{"compound": "Rb3OI(11-20)", "space_group": "P63/mmc", "system": "15.4 Å thick film", "method": "r2SCAN", "electron affinity [eV]": 0.78}